Calculated properties

## Ir(111) (clean surface), surface Ir atom (bonded to 9 Ir, and to I of the adsorbate; level with the adsorbate-free surface's top heavy atom; one of 6 alike) beside reacted TiI4 (split into I2Ti (on Ir) and 2 × I (on Ir)), at a coverage of 0.98/nm²
PBEsol ΔSCF on r²SCAN+rVV10 geometries results
remark: its lab check passed, but had no case like this; other products may be lower
binding energy Eb of the iridium 4f7/2 level with respect to the Fermi energy after calibration to one experimental line: 60.46 eV
Ir 4f7/2 chemical shift referenced to the substrate's own Ir 4f7/2 line: -0.35 eV

## gaseous SiMe3Br, name: bromotrimethylsilane
ωB97M-V//ωB97X-D3(BJ) results
cation energy change on optimisation from the neutral molecule's geometry: -0.36 eV